{"compound": "orthorhombic In₃Al₂AsSb₄", "space_group": "Imm2", "system": "on the lattice of In3Ga2AsSb4", "method": "PBEsol", "onset of strong absorption (10 per μm) [eV]": 1.417, "reflectance at 589 nm [%]": 42.31, "refractive index at 589 nm": 4.130, "extinction coefficient at 589 nm": 1.522, "refractive index at 193 nm": 0.720, "extinction coefficient at 193 nm": 2.129}